monoclinic ordered PbSe0.375Te0.625 (P2/m), neutral Se self-interstitial (Se_i), pure-element reservoirs, 32-atom supercell / LDA (remark: doubtful: it includes the strain energy of another functional's geometry) / formation energy 0.94 eV
tetragonal CoLaGeN (P4/nmm), (100) facet, slab thickness = 3.8 Å / r²SCAN+rVV10 / density of states within about 0.2 eV of the Fermi level 0.363 states/eV per atom / spin polarisation near the Fermi level -14.27 % / largest spin moment on one atom 1.395 μB